DFT results

crystal  symmetry  case  theory  remark  surface energy per unit area [J/m²]
tetragonal LaAu$_{4}$ (001) surface  I4/mmm  film 4.8 angstroms in thickness  TM  doubtful: it includes the strain energy of another functional's geometry  1.13
orthorhombic CoNi$_{2}$Te$_{2}$ (010) surface  Ibam  film 20.7 angstroms in thickness  HISS  doubtful: it includes the strain energy of another functional's geometry  0.40
orthorhombic RhPtGe$_{2}$ (010) surface  Pmn2$_{1}$  film 11.1 angstroms in thickness  mBEEF  doubtful: it includes the strain energy of another functional's geometry  2.06
monoclinic ScVO$_{4}$ (010) surface  P2/c  film 5.2 angstroms in thickness  r2SCAN+rVV10  -  0.43
monoclinic Ga$_{3}$NPSb (010) surface  Cm  film 7.5 angstroms in thickness  DFT-PBEsol  -  0.52
Sc2ZrCoCu2Al3  Amm2  (010) surface, 5.7 Å film  HISS  doubtful: it includes the strain energy of another functional's geometry  1.61
orthorhombic La$_{2}$YRhPd$_{2}$Sn$_{3}$ (010) surface  Amm2  film 13.1 angstroms in thickness  HISS  doubtful: it includes the strain energy of another functional's geometry  1.14
monoclinic K$_{2}$CaSn$_{2}$S$_{4}$ (010) surface  C2/m  film 8.1 angstroms in thickness  DFT-r2SCAN  -  0.39
hexagonal ZrTiB$_{4}$ (11$\bar{2}$0) surface  P6/mmm  film 9.3 angstroms in thickness  r2SCAN+D3(BJ)  -  4.28
hexagonal Ca$_{3}$STe$_{2}$ (10$\bar{1}$0) surface  P6$_{3}$/mmc  film 7.3 angstroms in thickness  DFT-PBEsol  doubtful: the cells may differ in a second way, such as a distortion that only some of them made, so their differences needn't come from the stated change  0.82
cubic Ba$_{2}$CaSeO$_{6}$ (110) surface  Fm$\bar{3}$m  film 11.5 angstroms in thickness  DFT (LDA)  doubtful: it includes the strain energy of another functional's geometry  1.34
MnCo  Pmma  (100) surface, 11.6 Å film  DFT-HSE06  doubtful: it includes the strain energy of another functional's geometry  3.33